First-principles data

Ir(111) with adsorbed WCl5 and no other surface species or termination layer (undissociated, 0.98 molecules/nm²) was studied in vdW-DF2, where its min. d(W–Ir), adsorbate W to surface Ir equals 2.51 Å.